Simulation summary

baddeleyite-type hafnia, chromium incorporated on the hafnium sublattice, charge -2, spin 2, about C1 symmetry, nucleus: Hf with 7 O at 2.04 to 2.28 Å, 3.48 Å from the atom with the most spin, mean of 2 alike
functional: HSE06
remark: hardly checked against measurements for such a metal; the isotropic part lacks core polarization
isotropic hyperfine coupling constant of ¹⁷⁷Hf: 1.53 MHz
b(¹⁷⁷Hf) in A∥ = a + 2b: 0.09 MHz